First-principles data

Crystal	Symmetry	System	Functional	Average Te 3d5/2 binding energy (core-hole method) [eV]	Range of Te 3d5/2 core-level binding energies across sites [eV]
Sb7Te13	#164	element: Te	r2SCAN, with a core hole	572.87	1.63